First-principles data

## MFM capacitor of tetragonal (P4mm) BaTiO3 (001) with its TiC(001) top and bottom electrodes shorted, 17 cation planes thick, ending in BaO, rock-salt TiC strained to fit the film, abrupt single-domain model, at the interface that the polarization points away from
r²SCAN+rVV10 results
remark: not checked against measurements; the electrode is strained by up to 8.2%
2D density of O(film)···Ti(electrode) close contacts: 6.4 per nm²
minimum O(film)–Ti(electrode) interatomic distance d_min: 1.90 Å
mean interfacial bond length between film O and electrode Ti: 1.90 Å
2D density of Ba(film)···Ti(electrode) close contacts: 31.8 per nm²
minimum Ba(film)–Ti(electrode) interatomic distance d_min: 3.23 Å
mean interfacial bond length between film Ba and electrode Ti: 3.50 Å

## 4H-SiC (space group P63mc), vacancy on Si's site, 4H polytype, quasi-cubic (k) Si site, charge +2, no free-carrier scattering, 1e20 defects/cm³
PBEsol (partly with r²SCAN force constants) + T-matrix and Boltzmann transport results
remark: the same calculation in r2SCAN missed its lab check on dopants that give free carriers; the defect's scattering is probably a little low; the change in the bonds probably reaches beyond the atoms calculated; rough, as its electronic state depends on the k-points; a lower structure may have been missed; this charge state may not be the stable one; sensitive to a small gap between the defect's levels
average inverse phonon lifetime due to defects at 2 THz: 2.1 ns⁻¹
average inverse phonon lifetime due to defects at 3 THz: 11 ns⁻¹
average inverse phonon lifetime due to defects at 4 THz: 37 ns⁻¹
average inverse phonon lifetime due to defects at 6 THz: 200 ns⁻¹
average inverse phonon lifetime due to defects at 8 THz: 250 ns⁻¹
average inverse phonon lifetime due to defects at 12 THz: 150 ns⁻¹

## wurtzite GaN with Sc on 50% of the cation sites, (0001) film at +2% biaxial strain, one quasi-random Ga24Sc24N48 cell, uniform polarization reversal through the layered hexagonal structure
r²SCAN+rVV10 results
remark: not checked against measurements
ferroelectric switching barrier: 90.0 meV per formula unit
energy of the switched state referenced to the as-built state, dopants staying on the same sites: 2.2 meV per formula unit

## Sc(CH3NC(CH3)NCH2)(Me-amd) adsorbed on Sc/Si-terminated ScSi(010) (axes c < a < b), Me-amd: N,N'-dimethylacetamidinate
rev-vdW-DF2 results
maximum Sc-C bond length within the adsorbate: 2.53 Å
longest C-C bond length in the adsorbate: 1.50 Å

## Al3O3N with an amorphous structure, reaction Al-O + H2O → Al-OH + H-O of one molecule with one Al-O bond, at one Al–O bond (1.74 Å) chosen for its low-lying transition state, where the attacked Al has 3 O and 1 N neighbors and the leaving O has 3 Al, at 117° and 126° to the bond
transition-state theory on r²SCAN+rVV10 results
remark: not checked against measurements; a learned potential made the glass; other bonds change too; may be several orders of magnitude too high; the search is unsure in glasses with a metal; the attacked bond doesn't fully break; no tunnelling or back reaction
base-10 logarithm of the per-bond reaction rate in s⁻¹ under equilibrium with the gas phase (p = 1 bar, T = 25 °C): 0.3

## reaction Ir(EtCp)(cod)* + O* → Ir(cyclo[C(CHCH3)CHCHCHCH])(cod)* + OH* on Ir(111) precovered with 5.0 O per nm², 1.61 nm² cell, cod: 1,5-cyclooctadiene
harmonic transition-state theory on RPBE//rev-vdW-DF2 results
remark: may be too fast, as any rise to the separated fragments isn't counted
log10(kf/s⁻¹) at 200 °C, per site at unit coverages: 0.9
log10(kf/s⁻¹) at 300 °C, per site at unit coverages: 3.1
log10(kf/s⁻¹) at 400 °C, per site at unit coverages: 4.6

## the gas-phase dissociative ionization e⁻ + SiCpCl2 → SiCpCl + Cl⁺ + 2 e⁻
r²SCAN-D4//ωB97X-D3(BJ) results
remark: not checked against measurements
0 K thermochemical limit for the reaction: 15.79 eV

## monoclinic hafnium oxide, N_O-C_O complex, net charge +2, oxygen site of coordination number 3, defect symmetry C1
RPBE at r²SCAN's lattice results
C–N bond length at the defect: 1.249 Å

## decomposition of adsorbed Mo(PF2)2(PF3)3 to adsorbed Mo(PF2)(PF3)3 and adsorbed PF2 on the Mo(110) surface
RPBE//rev-vdW-DF2 results
remark: a bond is so stretched that an adsorbate may be little more than its pieces; the path may not begin at the reactant's pose
barrier height from the adsorbed reactant to the transition state: 0.39 eV

## tantalum disilicide (TaSi2) (space group P6_222), tantalum vacancy (V_Ta) diffusion, host-atom diffusion
optB86b-vdW on r²SCAN geometries results
remark: not checked against measurements; activation energies built on it missed their lab check
migration energy for three-dimensional diffusion: 5.38 eV

## neutral Kr atom interacting with a neutral Sr atom in vacuum, lowest potential curve found, separated-atom asymptote set to zero
scalar-relativistic ωB97M-V results
remark: not checked against measurements
interatomic potential at 0.3 Å: 8700.4 eV
interatomic potential at 0.35 Å: 5868.4 eV
interatomic potential at 0.4 Å: 4067.7 eV
interatomic potential at 0.45 Å: 2942.1 eV
interatomic potential at 0.5 Å: 2193.7 eV
interatomic potential at 0.6 Å: 1179.8 eV

## the aqueous cleavage of the Si-Si bond of SiH2(OH)-Si(SiH3)(GeH3)2 (a cluster model of SiGe) by F⁻, 3 further explicit waters, etchant at 1 mol/L, associative path
ωB97M-V/SMD//B3LYP-D4 results
remark: this method missed its lab check
E_elec(PC) rel. to isolated reactants: -121.6 kJ/mol

## In2O3 (space group Ia-3) with 6.25% of the In atoms replaced by W (1.9×10²¹ cm⁻³), uncharged dopants in a regular array, each next to 6 oxygen atoms, r2SCAN lattice as before doping, point symmetry 2 at the dopant, SOC ignored
r2SCAN results
remark: not checked against measurements; another form is close in energy, and other methods may prefer it
doping-induced valence band edge shift (aligned at the host cores): -0.131 eV
unfolded weight at the valence band edge Ev: 87 %
fraction of the valence band edge state on tungsten: 0.2 %
VBM spin splitting (minority − majority): 0.023 eV
EC(doped) − EC(undoped) with the host cores aligned: 0.031 eV
unfolded weight at the conduction band edge Ec: 98 %

## nickel monoaluminide (NiAl) (space group Pm-3m), Zn_Ni defect
r2SCAN results
Bader charge on Zn: -1.06 e
atomic magnetic moment of zinc: 0.0 Bohr magnetons
defect relaxation volume: 4.7 Å³
closest Zn-Al contact: 2.55 Å
closest Zn-Ni contact: 2.85 Å

## borophosphosilicate glass with three B and two P to 14 Si (modelled as Si28B6P4O75), reaction B-O + H2 → B-H + H-O of one molecule with one B-O bond, at one 1.35 Å bond picked for a low transition state, with the attacked B bonded to 3 O, and the leaving O to 1 B and 1 Si at an angle of 134° to the bond
PBE0-D3(BJ) on r²SCAN+rVV10 geometries results
remark: not checked against measurements; the glass is a bond-switching model
ΔE(free molecule + empty glass → pre-reaction complex): 0.14 eV

## Al-doped Cu(111) (one substitutional dopant, site 4.1 Å below the surface)
rev-vdW-DF2 results
remark: this method missed its lab check on pure metals
substitution energy of Al for Cu relative to bulk Al and bulk Cu: -0.70 eV

## hydroxylated monoclinic ZrO2(-111) facet bearing 4.5 bridging OH groups per square nanometer, reaction [C4H10O3P]H* + MoO2Cl2 → [C4H10O3P]MoO2Cl* + HCl at a full inhibitor layer of butylphosphonic acid (bound by BuPO3H2 + OH* → PC4H10O3* + H2O; 4.5 per nm²), supercell area of 1.33 nm²
r²SCAN+rVV10 results
remark: an unconfirmed saddle; the reference layer relaxed to a lower form
H–Cl distance between the reacting atoms in the transition state: 1.44 Å
Mo–O distance between the reacting atoms in the transition state: 2.00 Å
O–H distance between the reacting atoms in the transition state: 1.38 Å
Mo–Cl distance between the reacting atoms in the transition state: 2.75 Å

## reaction C2F2(g) + e⁻ → C2F⁺(g) + F⁻(g) + e⁻, parent molecule: difluoroacetylene
PBE0-D3(BJ)//ωB97X-D3(BJ) results
remark: not checked against measurements
0 K thermochemical limit for the reaction: 13.22 eV

## the reaction Al(N(CH3)2)2(acac)* → Al(N(CH3)2)2* + acac* on Al/Sc-terminated Al3Sc(111), acac: acetylacetonate
RPBE//rev-vdW-DF2 results
remark: DFT didn't follow the whole path
transition-state energy referenced to the vapour-phase reactant: 1.21 eV

## BaCuAs (space group P63/mmc), r2SCAN structure
r²SCAN+SOC results
remark: without dispersion, so weakly bound layers or chains may lie too far apart; its Fermi surface is small, so slight doping could change this greatly; it has a gap, or nearly one, in some functional, so may be no metal
ρλ along the a axis at constant λ: 213 ×10⁻¹⁶ Ω m²
(ρ₀λ)_c, constant mean free path: 437 ×10⁻¹⁶ Ω m²
ρλ (constant λ, from direction-averaged σ): 257 ×10⁻¹⁶ Ω m²

## the second transition state in the aqueous oxidation of the Si-Si bond of Si(OH)F2-SiH3 (a cluster model of silicon) by HO2⁻, 3 further explicit waters, etchant at 1 mol/L, multistep oxidation; at this point: Si-O forms, Si-Si breaks, O-O breaks and H transfer
B3LYP-D4/C-PCM results
length of the Si–Si bond to the leaving group: 2.465 Å
imaginary frequency magnitude: 404 cm^-1

## stack of α-In2Se3-type Ga2Se3 (fourfold side up), α-In2Se3-type Ga2Se3 (fourfold side up) and α-In2Se3-type Ga2Se3 (fourfold side down) (bottom to top) in AcBbA BaCcB CaAbC stacking, atomic planes listed from the bottom, A/B/C for anions and a/b/c for cations
rev-vdW-DF2 with spin-orbit coupling results
remark: not checked against measurements; rough, as the gap is nearly or fully closed
VBM with respect to the top-side vacuum level (at 0.29 of the way from Γ to M): -5.497 eV
fraction of the VBM probability density in layer 1 from the bottom: 100 %
fraction of the VBM probability density in layer 2 from the bottom: 0.00 %
fraction of the VBM probability density in layer 3 from the bottom: 0.00 %
energy of the conduction band bottom at the zone centre with the top-side vacuum level set to zero: -5.520 eV
wavefunction weight on layer 1 from the bottom at the conduction band edge Ec: 7 %

## the gas-phase reaction Zr(N(CH3)2)4 + Si(NH2)4 → Zr(NHSi(NH2)3)(N(CH3)2)3 + HN(CH3)2, second reactant: a molecular model of an amino group; surface modeled: silicon nitride
transition-state theory with Eckart tunneling on r²SCAN-D4//ωB97X-D3(BJ) results
remark: not checked against measurements; another of the model's groups binds in the highest saddle, which may lie too low; overstated, as the saddle lies below the reactants
log10 k_HPL at 100 °C (k in cm³/molecule/s): -14.4
log10 k_HPL at 200 °C (k in cm³/molecule/s): -14.8
log10 k_HPL at 300 °C (k in cm³/molecule/s): -15.0
log10 k_HPL at 400 °C (k in cm³/molecule/s): -15.1

## rutile-type TiO2–GeO2 superlattice with (110) interfaces, 2 and 2 cation planes in turn, stress-free, space group Pmma, the ideal rutile cell's axes a ≤ b, single domain at 0 K and fixed strain
PBEsol results
remark: the same calculation in r2SCAN+rVV10 missed its lab check; the soft mode is very sensitive to the pseudopotentials; undoped rutile TiO2 comes out much too soft
effective dielectric permittivity across the layers for a field swing of ±1 MV/cm: 29.9
P(1 MV/cm) − P(0) normal to the layers: 2.56 μC cm⁻²
energy-storage density W at E = 1 MV/cm (E ⊥ layers): 1.28 J/cm³

## amorphous InGaZnO4 generated with a cooling rate of 3 K/ps, O atom (bonded to 1 In, 2 Ga and 1 Zn; 3.75 Å from the defect) at interstitial H (charge -1; as a hydroxyl; nearest metals In at 2.3 Å, Ga at 2.5 Å, In at 2.5 Å, Ga at 2.8 Å and Zn at 3.0 Å)
HSE06 on r²SCAN geometries results
remark: such values missed their lab check; a learned potential made the glass; metals trap two of the electrons, and in HSE06 such forms are almost never as stable as charge +1
NQCC C_Q for ¹⁷O: 4.81 MHz

## the aqueous cleavage of the Si-O bond of Si(OH)3-OB(OH)2 (a cluster model of borosilicate glass) by OH⁻, 3 further explicit waters, etchant at 1 mol/L, associative path
ωB97M-V/C-PCM//B3LYP-D4 results
remark: this method missed its lab check
relative Gibbs energy of the pre-reactive complex (25 °C, separated reactants as zero): -34.2 kJ/mol
first transition-state free energy with respect to infinitely separated reactants (silicon–oxygen bond formation and hydrogen transfer, 25 °C): 25.3 kJ/mol
free energy ΔG of the reaction intermediate referenced to infinitely separated reactants (adduct, 25 °C): -8.3 kJ/mol
ΔG(isolated reactants → transition state 2) for cleavage of the Si–O bond at 25 °C: 9.4 kJ/mol
Gibbs free energy of the product complex relative to the separated reactants at 25 °C: -32.9 kJ/mol

## cubic Sc2O3 (space group Ia-3), Mo on Sc's site, on the 8a site with 6 O neighbours at a mean 2.12 Å
r²SCAN with HSE06 band edges results
remark: less sure for a partly filled d or f shell; the host's gap may be too narrow
(3+/2+) level relative to the valence band maximum: 1.97 eV
(3+/2+) level's depth below the conduction band minimum: 3.72 eV
(2+/+) level relative to the valence band maximum: 2.68 eV
(2+/+) level's depth below the conduction band minimum: 3.01 eV
(+/0) level relative to the valence band maximum: 3.23 eV
(+/0) level's depth below the conduction band minimum: 2.46 eV

## hydroxylated bixbyite In2O3(111) slab carrying 3.4 bridge-bonded OH per nm², band of the In-O stretch of OH bonded to Hf and In (mixed with the skeletal bend at Hf bonded to three Cl and two O; skeletal bend at OH bonded to three In; one mode per cell) at the reacting site after the step O-H* + HfCl4 → O-HfCl3* + HCl, simulation cell of 1.8 nm²
r²SCAN+rVV10 results
remark: the product may have lower forms
avg. bond length (stretching bonds): 2.178 Å
longitudinal Cartesian force constant between the bonded atoms: 5.6 eV/Å²

## missing O atom near the interface of amorphous Al2O3 with amorphous InGa3Zn2O8, distance to interface 1 = 0.3 Å, in a-InGa3Zn2O8, neighbors 1 × Al, 1 × Ga, 1 × Zn, EF − E_VBM(a-InGa3Zn2O8) = 0, μ from the O2 molecule
HISS results
remark: one site in one model; not converged with the cell's size; not checked against measurements
formation energy, charge state +1: 0.92 eV

## gas-phase reaction IrCp(vtms)(CO) → IrCp(CO) + SiMe3(vinyl), vtms: vinyltrimethylsilane
a collision-limit estimate on ωB97M-V//PBE0-D3(BJ) results
remark: not checked against measurements; a ground state's spin is unsure
upper bound on log10(k∞/s⁻¹) at 200 °C: -6.9
upper bound on log10(k∞/s⁻¹) at 300 °C: -2.0
upper bound on log10(k∞/s⁻¹) at 400 °C: 1.4

## single Br atom interacting with a free-standing graphene sheet with one C vacancy, as landed
r²SCAN+rVV10 results
absolute height relative to the sheet midplane: 2.24 Å
Br Bader charge: -0.05 e
magnetic moment in the PAW sphere of Br: 0.01 μB
shortest guest–sheet Br–C distance: 1.91 Å
maximum displacement of the membrane atoms: 1.03 Å
net spin magnetisation: 1 Bohr magnetons

## HfSi (space group Pnma), jump of one host Hf atom into a neighboring Hf vacancy, 3.38 Å jump with fractional vector 0.15, 0.5, 0.5
PBEsol results
remark: not checked against measurements
migration energy Em: 4.09 eV